{"formula": "C9H5F3Hg", "sg": "P2_12_12_1, orthorhombic", "xc": "r2SCAN+rVV10", "mean Bader basin volume (Hg) [Å³]": 27.2, "mean Bader basin volume (C) [Å³]": 11.6, "mean Bader basin volume (H) [Å³]": 6.6, "mean Bader basin volume (F) [Å³]": 15.0}
{"formula": "Pd5Pb3", "sg": "C2/c", "xc": "r2SCAN meta-GGA", "mean Bader charge (Pd) [e]": -0.30, "mean Bader charge (Pb) [e]": 0.50}
{"formula": "Sc6PdBi2", "sg": "P-62m, hexagonal", "xc": "r2SCAN meta-GGA", "electrons per atom (filled shells, Bi 6p)": 4.0, "band centre from the Fermi level (filled shells, Bi 6p) [eV]": -3.36}
{"formula": "Pm2MgTiO6", "sg": "P2_1/c, monoclinic", "xc": "r2SCAN meta-GGA", "energy of formation [eV per atom]": -3.54}
{"formula": "cerussite (lead carbonate)", "xc": "r2SCAN shifted to the HSE06 gap", "onset of direct absorption at 1 per μm [eV]": 5.20, "computed onset above band gap [eV]": 0.57, "onset of direct absorption at 10 per μm [eV]": 5.71, "direct absorption at 589 nm [per μm]": 0.00, "efficiency of an ideal solar cell 0.5 μm thick by direct absorption [%]": 0.0}
{"formula": "Rh7Pt3", "sg": "C2/m, monoclinic", "xc": "r2SCAN meta-GGA", "nearest neighbours (Rh–Pt) [Å]": 2.70, "nearest neighbours (Rh–Rh) [Å]": 2.70}
{"formula": "FrTcO4", "sg": "I4_1/amd, tetragonal", "xc": "r2SCAN meta-GGA", "energy above hull [meV/atom]": 0.0, "density [g/cm³]": 4.84, "formation energy with spin-orbit coupling [eV/atom]": -1.829}
{"formula": "Sr2HfSnO6", "sg": "P21/c", "xc": "r2SCAN meta-GGA", "electron mass (along b) [m_e]": 0.40, "electron mass (across that direction) [m_e]": 0.42}
{"formula": "TaFeB3", "sg": "Cmcm, orthorhombic", "xc": "r2SCAN meta-GGA", "sizes of spin moments (with spin-orbit coupling, Fe) [μB]": 1.70}
{"formula": "GaAlP2S8", "sg": "P222, orthorhombic", "xc": "r2SCAN+rVV10", "electron density of states mass [m_e]": 5.1, "effective density of conduction states at 300 K [per cm³]": 2.9e+20, "distance to the next conduction band [eV]": 0.06, "hole mass [m_e]": 2.1, "hole density of states mass [m_e]": 2.1, "effective density of valence states at 300 K [per cm³]": 7.5e+19}
{"formula": "V3OF11", "sg": "P2_1, monoclinic", "xc": "r2SCAN+U+rVV10", "mean electron mass [electron masses]": 19.00}
{"formula": "KMnZrSe3", "sg": "Cmcm, orthorhombic", "xc": "r2SCAN+rVV10", "magnetisation [T]": 0.31, "spin polarisation at Fermi level [%]": -100}
{"formula": "Fe2Ni8Al", "sg": "C2/m, monoclinic", "xc": "r2SCAN meta-GGA", "energy of formation [eV per atom]": -0.18}
{"formula": "C24H8", "sg": "Cmc2_1, orthorhombic", "xc": "r2SCAN+rVV10", "energy of formation [eV per atom]": 0.61}
{"formula": "Rb2Hg2PdBr8", "sg": "C2/m, monoclinic", "xc": "r2SCAN+rVV10", "elastic constant (C46) [GPa]": -0.6}
{"formula": "CrFeCo2", "sg": "P4/mmm", "xc": "r2SCAN meta-GGA", "energy of formation [eV per atom]": 0.09}